Calculated properties

According to HSE06 on r2SCAN+rVV10 geometries, ZrO2:(V,N) in the polar Pca2₁ phase, 12.5% cation-site V and 6.25% anion-site N (zero pressure, one Zr28V4O60N4 SQS) (remark: not checked against measurements; the polar phase is strongly distorted; a more distorted form of the stress-free polar phase is lower) has a calculated band gap (counting any defect levels) of 3.7 eV. According to PBEsol, Cr at the fcc Ir Σ5 (310)[001] symmetric tilt GB (A = 0.94 nm² per solute) (remark: only its sign in r2SCAN was checked against measurements) has a Rice-Wang change in the work of separation per solute atom (negative if embrittling) (solute at its most stable site on either fracture surface) of -0.06 eV. According to RPBE, an adsorbed rhenium cluster of 2 atoms on the clean W-terminated WC(0001) surface (most favorable adsorption geometry found, cluster unreacted with the surface) (remark: the same calculation in r2SCAN+rVV10 missed its lab check) has a binding energy per atom against isolated adatoms (positive if bound) of -0.07 eV, an energy to detach one atom as an isolated adatom of -0.14 eV, an energy per atom relative to the bulk metal of 1.50 eV and a binding energy per atom against free atoms (positive if bound) of 5.54 eV. According to r²SCAN, an O atom (bonded to 1 Ga and 2 Zn; 3.01 Å from the defect) at interstitial H (charge -1; as a hydroxyl; nearest metals Zn at 2.4 Å, Zn at 2.5 Å, Zn at 2.6 Å, Zn at 2.6 Å and Ga at 3.2 Å) in amorphous Ga-Zn-O with Ga:Zn = 1:2 (remark: such values missed their lab check; a learned potential made the glass; metals trap two of the electrons, and in HSE06 such forms are almost never as stable as charge +1; includes a lasting rearrangement of the glass) has a quadrupole coupling C_Q of ¹⁷O of 4.42 MHz and a field-gradient asymmetry η of 0.48. At the r2SCAN on HSE06 geometries level, Zn_Ga–Zn_Ga in Ga1 N1 (charge 0, spin 1, about Cs symmetry, nucleus: Ga with 4 N at 1.92 to 1.95 Å, 3.7 Å from the atom with the most spin, mean of 2 alike) (remark: probably depends on the cell's size) shows a quadrupole coupling eQVzz/h of ⁶⁹Ga of -6.14 MHz and a net spin on the atom (in its Voronoi cell) of -0.002 electrons. According to r2SCAN on an unrelaxed geometry taken from a crystal, gaseous Cu(C5H2F7N2)2 (C5H2F7N2 has SMILES N=C(C(F)=C([NH-])C(F)(F)F)C(F)(F)F) (from the crystal with space group P42/n, 4 formula units per primitive cell) has an energy of the S = 3/2 state relative to the S = 1/2 state of 188 kJ/mol. According to HISS, Co_Mg in Mg1 O1 (spin magnetic moments of 0 and 1 μB in charge states +1 and 0, respectively, metastable in charge state 0) (remark: the spin is unsure; a lower electronic state was found; such values missed their lab check) has a vertical emission energy if radiative (electron capture at charge +1) of 3.25 eV, a vertical photoionization energy (electron release from charge 0) of 6.73 eV, a vertical emission energy if radiative (hole capture at charge 0) of 1.08 eV and a vertical photoionization energy (hole release from charge +1) of 4.56 eV. At the rev-vdW-DF2 level, the band of the antisymmetric N-C stretch of CH3 bonded to N (mixed with the rock of CH3 bonded to N; one mode per cell) at the reacting site after the step SiMe3(NMe2) → SiMe3* + NMe2* on uncovered (110) face of molybdenum (computational cell 1.1 nm² in area) (remark: not checked against measurements; the product may have lower forms) shows an infrared intensity (per cell, field normal to the surface) of 0.0 km/mol. According to r2SCAN+rVV10, a shorted capacitor of tetragonal (P4mm) KNbO3 (001) between TiN(001) electrodes (16 cation planes thick, ending in NbO2 below and KO above, rock-salt TiN strained to fit the film, started as one domain, polarized away from the top interface, planes counted from the interface that the polarization points away from) (remark: not checked against measurements; the electrode is strained by up to 6.0%) has an out-of-plane polar cation-anion offset in cation plane 1 of 0.42 Å, an out-of-plane polar cation-anion offset in cation plane 2 of 0.21 Å, an out-of-plane polar cation-anion offset in cation plane 3 of 0.15 Å, an out-of-plane polar cation-anion offset in cation plane 4 of 0.19 Å, an out-of-plane polar cation-anion offset in cation plane 5 of 0.11 Å and an out-of-plane polar cation-anion offset in cation plane 6 of 0.17 Å. According to r2SCAN with a full core hole, an O atom (neighbours Zn at 2.01 Å (which has 4 O), Ga at 2.02 Å (3 O), In at 2.21 Å (5 O), In at 2.21 Å (4 O); 2.51 Å from the defect) at an O vacancy (charge 0; the missing O was bonded to 2 In and 1 Ga; nearest metals Ga at 1.4 Å, In at 1.7 Å, In at 2.3 Å, Ga at 3.3 Å and Zn at 3.8 Å) in low-density non-crystalline InGaZnO4 (mass density 4.75 g/cm³) (broadened by 1 eV, energy scale aligned to the experimental peak of ZnO) (remark: such values missed their lab check; a learned potential made the glass) has an onset of the O K-edge absorption (where the cross-section reaches 0.25 Mb) of 531.19 eV, a centroid of the O K-edge absorption (over 528 to 548 eV) of 538.22 eV, a peak energy of the O K-edge absorption (1st of 5 peaks) of 535.0 eV, a peak energy of the O K-edge absorption (2nd of 5 peaks) of 536.7 eV, a peak energy of the O K-edge absorption (3rd of 5 peaks) of 539.6 eV and a peak energy of the O K-edge absorption (4th of 5 peaks) of 541.9 eV. At the r²SCAN level, one additional F atom incorporated in an amorphous TaN matrix (not ZPE-corrected, lowest-energy site of one cell, surrounding Ta atoms at 2.23, 2.31 and 2.33 Å) (remark: not checked against measurements; a most stable site has a host atom moved to another place, and a lower one may have been missed; a learned potential made the glass) shows a solution energy at the most stable site (per atom, from F2 gas) of -4.13 eV. According to HSE06, Au_Sn in tetragonal rutile SnO2 (lowest formation energy configuration for each q) (remark: the spin is unsure; the supercell may bias an open shell's anisotropy; a doubtful electronic state; it may have changed its form; not checked against measurements) has a transition level above the valence band top at +2% biaxial strain in the (001) plane (0/-1) of 2.505 eV. At the HSE06 ΔSCF on r2SCAN+rVV10 geometries level, an F atom (in F5W; bonded to W, and to Ga of the surface; F-W 2.28 Å, F-surface Ga 1.84 Å) of reacted WF6 (split into F5W (on Ga and O) and F (on Ga)) on bare (010) face of beta-Ga2O3 (surface coverage 0.73 nm⁻²) (remark: its lab check passed, but had no case like this; the surface is metastable, as it has a lower form; other products may be lower) shows a core-level F 1s binding energy (from the vacuum level of the adsorbate-free surface, calibrated to one measured line) of 690.85 eV. At the r2SCAN+rVV10 level, a Pca2_1 Hf0.5Zr0.5O2 (101) slab in vacuum (8 cation layers) (spontaneous polarization along c, Hf/Zr/Hf/Zr plane sequence, top and bottom surfaces each with 1 HF added per 37 Å²) (remark: not checked against measurements; it may have no barrier to the lower form; only metastable) shows a mean cation Bader charge in cation layer 1 (counted from the polarization's positive face) of 2.65 e, a mean cation Bader charge in cation layer 2 (counted from the polarization's positive face) of 2.66 e, a mean cation Bader charge in cation layer 3 (counted from the polarization's positive face) of 2.67 e, a mean cation Bader charge in cation layer 4 (counted from the polarization's positive face) of 2.67 e, a mean cation Bader charge in cation layer 5 (counted from the polarization's positive face) of 2.67 e and a mean cation Bader charge in cation layer 6 (counted from the polarization's positive face) of 2.68 e. According to r2SCAN on HSE06 geometries, Si_Hf–Si_Hf in zircon-type HfSiO4 (charge +3, spin 3/2, about C1 symmetry, nucleus: O with 1 Si at 1.71 Å and 1 Hf at 2.33 Å, 3.05 Å from the atom with the most spin) has a quadrupole coupling eQVzz/h of ¹⁷O of -12.5 MHz and a net spin on the atom (in its Voronoi cell) of 0.806 electrons. At the r2SCAN + T-matrix level, Re_Si in zinc-blende SiC (charge state +1, 2 unpaired electrons) (remark: not checked against measurements; the defect's scattering is probably a little low; a charged defect's resonance can depend on the cell's size; leaves out scattering by the defect's spin or reorientation) shows a lowest resonant phonon-scattering frequency (sharp or broad, from the scattering phase shifts) of 3.8 THz.